Calculations on Ba2Mn6O13 (C2/m) with PBE+U yield a lattice parameter along the a axis of 15.05 Å, a b of 4.030 Å, a cell parameter along the c axis of 8.892 Å and a β (conventional cell) of 98.60 °.